Computed values

Calculations on Mg₂NiF₆ [P3̄1m] with r2SCAN+U yield an energy of formation of -3.3 eV/atom.
With r2SCAN+rVV10, we obtain for Cs₂MnO₂ [I4/mmm] an energy of formation of -1.5 eV/atom.
With DFT-r2SCAN, we obtain for Cs₂Au₂Sb [P3̄m1] an energy of formation of -0.5 eV/atom.
With r2SCAN+rVV10, we obtain for ordered In₀.₅Al₀.₅SiSe₃ [P1] an energy of formation of -0.6 eV/atom.